At the r2SCAN+rVV10 level, the reaction Ru(EtCp)2 → C14H17Ru* + H* (by C-H scission; Ru(EtCp)2 = bis(ethylcyclopentadienyl)ruthenium) at a full inhibitor layer of CF3C2H4SH (bound by CF3C2H4SH → C3H4SF3* + ½ H2; 5.7 per nm²), less one molecule per cell, on clean Ru(0001) (surface cell area 1.57 nm²) (remark: the reference layer relaxed to a lower form) shows a Bader charge of the reacting Ru atom at the transition state of 0.11 e, a Bader charge of the reacting C atom at the transition state of -0.17 e and a Bader charge of the reacting H atom at the transition state of -0.06 e.